Calculated properties

Er₃CuSnS₇ (P6₃), (11-20) surface plane, terminated by half a layer of Cu₂Sn₂S₂, with ErS₂ beneath, from the bulk band edges by r2SCAN (remark: 4f levels left out) -> CBM depth below vacuum 4.22 eV
anti-K2NiF4-type Ca₄P₂O, (101) surface plane, Ca-terminated, with P beneath, from the bulk band edges by HSE06 -> CBM depth below vacuum 1.16 eV
dolomite-type SrSn(BO3)2 (R-3), (0001) surface, ending in half a plane of Sr over BO3, from the bulk band edges by r2SCAN -> CBM depth below vacuum -0.21 eV
disodium cyanamide (C2/m), (001) surface plane, Na-terminated, with N beneath, from the bulk band edges by r2SCAN -> CBM depth below vacuum -0.34 eV
Mg₂SnGeP₄ (I-4), (001) surface plane, terminated by half a layer of P, with MgSn beneath, from the bulk band edges by r2SCAN -> CBM depth below vacuum 3.75 eV
ScSiSe₃ (R-3), (0001) surface plane, terminated by 3 Se, with Si beneath, from the bulk band edges by HSE06 -> CBM depth below vacuum 4.63 eV
Hf₃TiO₈ (I-42m), (112) surface plane, O-terminated, with O and 2 O beneath, from the bulk band edges by HSE06 -> CBM depth below vacuum 3.09 eV
chromium dinitride (P6₃/mmc), (10-12) surface plane, CrN₂-terminated, with CrN₂ beneath, from the bulk band edges by r2SCAN -> CBM depth below vacuum 3.87 eV
Ag2SnTe2S (Cmc21), (100) surface, ending in Te over Ag, from the bulk band edges by HSE06 -> CBM depth below vacuum 4.73 eV
paralstonite barium calcium carbonate, (11-22) surface plane, O-terminated, with 2 O, O, O and CaC beneath, from the bulk band edges by HSE06 -> CBM depth below vacuum 0.80 eV
BaAg₂SnTeSe₃ (P1), (-111) surface plane, TeSe-terminated, with BaAg beneath, from the bulk band edges by r2SCAN+rVV10 -> CBM depth below vacuum 4.16 eV
BaSrMn₂O₆ (P6₃/mmc), (10-11) surface plane, terminated by BaO₂ (out of BaO₃), with Sr beneath, from the bulk band edges by HSE06 -> CBM depth below vacuum 2.00 eV
CuSeO4 (P21/m), (001) surface, ending in O (out of SeO) over Se (out of SeO) and 2 O, from the bulk band edges by r2SCAN -> CBM depth below vacuum 7.76 eV
jeppeite (potassium hexatitanate) (C2/m), (010) surface plane, K₂Ti₆O₁₃-terminated, with K₂Ti₆O₁₃ beneath, from the bulk band edges by HSE06 -> CBM depth below vacuum 2.70 eV
RbVP₂S₇ (C2), (10-1) surface plane, P-terminated, with S beneath, from the bulk band edges by r2SCAN+rVV10 -> CBM depth below vacuum 4.72 eV
C₁₂H₁₂Br₃N₂Sb (P-1), (001) surface plane, Br-terminated, with HBr beneath, from the bulk band edges by HSE06 -> CBM depth below vacuum 2.81 eV
Sr₂Cu₂ZnO₂S₂ (I4/mmm), (101) surface plane, S-terminated, with Cu beneath, from the bulk band edges by r2SCAN -> CBM depth below vacuum 2.49 eV
sodium monouranate (Pbam), (100) surface plane, O-terminated, with O and Na beneath, from the bulk band edges by r2SCAN -> CBM depth below vacuum 4.07 eV
CuGaTeSe (Cc), (110) surface plane, Se-terminated, with Ga, Se and Ga beneath, from the bulk band edges by r2SCAN+rVV10 -> CBM depth below vacuum 4.47 eV
Gd₁₁Y₅O₂₄ (C2), (001) surface plane, GdO₂-terminated, with O, 2 Y, O, GdO₂, GdO₃ and GdY beneath, from the bulk band edges by r2SCAN -> CBM depth below vacuum 0.95 eV
Cu₂GaAlSe₄ (I-42m), (102) surface plane, Cu₂GaAlSe₄-terminated, with Cu₂GaAlSe₄ beneath, from the bulk band edges by r2SCAN -> CBM depth below vacuum 4.44 eV
pucherite (bismuth vanadate), (001) surface plane, O-terminated, with O and BiV beneath, from the bulk band edges by r2SCAN -> CBM depth below vacuum 4.91 eV
BaMnO(BO₃) (Pnma), (001) surface plane, O-terminated, with B, 2 O, Ba and O beneath, from the bulk band edges by r2SCAN+U -> CBM depth below vacuum 2.85 eV
TmBi₂O₄Cl (P4/mmm), (001) surface plane, terminated by half a layer of Cl, with Bi beneath, from the bulk band edges by HSE06 (remark: 4f levels left out) -> CBM depth below vacuum 4.84 eV
Ga3AlN4 (Pm), (011) surface, ending in Ga2N2 over GaAlN2, from the bulk band edges by HSE06 -> CBM depth below vacuum 2.70 eV
InAl₇N₈ (Cm), (021) surface plane, InAl₃N₄-terminated, with N beneath, from the bulk band edges by r2SCAN -> CBM depth below vacuum 1.90 eV
MgHg2Te3 (Cc), (33-1) surface, ending in MgHg2Te3 over MgHg2Te3, from the bulk band edges by r2SCAN+rVV10 -> CBM depth below vacuum 4.73 eV
CdIn₂GeAs₄ (I-42m), (001) surface plane, terminated by half a layer of In, with 2 As beneath, from the bulk band edges by r2SCAN+rVV10 -> CBM depth below vacuum 4.49 eV
Ag₂MgGaF₇ (Imma), (013) surface plane, terminated by 2 F, with F and Ag₃Ga beneath, from the bulk band edges by HSE06 -> CBM depth below vacuum 3.88 eV
CdZn4Te4Se (Imm2), (152) surface, ending in CdSe over Zn4Te4, from the bulk band edges by r2SCAN+rVV10 -> CBM depth below vacuum 3.89 eV
BaCaSiS₄ (P2₁/m), (10-1) surface plane, Ca-terminated, with 3 S beneath, from the bulk band edges by HSE06 -> CBM depth below vacuum 1.55 eV
HgF2 (Fm-3m), (331) surface, ending in F over Hg, from the bulk band edges by r2SCAN -> CBM depth below vacuum 6.40 eV